Simulation summary

| Crystal | Space group | Theory | Result |
|---|---|---|---|
| MgMnPdPt | I-4m2, no. 119 | r2SCAN meta-GGA | shear modulus 56.0 GPa; Young modulus 148 GPa; ν 0.32; crystallographic density D_x 10.4 g cm⁻³; K 138 GPa; elastic anisotropy (universal index) 1.7 |
| PbCdIn2Br6 | P4mm | r²SCAN+rVV10 | ΔE_f -0.83 eV atom⁻¹ |